Computed values

When CaAgSn (space group C2) is calculated with BEEF-vdW, the volume is 25.8 Å³/atom.